[r2SCAN+rVV10] Br₈KPu₃ (Pm-3m): theoretical energy gap = 0.00 eV
[RPA+ on HSE06's orbitals] ZnS (zinc sulfide), migration of the In interstitial, zinc-blende, 1+ charge state (remark: this method missed its lab check): activation energy for 3D migration = 0.29 eV
[DFT (r2SCAN)] HfZrO₄ (HZO) (Pc), pair made of a Ga atom occupying a Hf lattice site and a Sr atom occupying a Hf lattice site, chemically ordered alloy (remark: the host may rearrange around Ga_Hf–Sr_Hf(0); the host may rearrange around Ga_Hf–Sr_Hf(-1)): trap level Et − Ev (0/−) = 0.12 eV
[DFT (r2SCAN)] Ag₃MgZn₄ (Immm), (114) surface plane, top layer Ag3MgZn4, then Ag3MgZn4: mean in-plane tensile surface stress = 2.6 N/m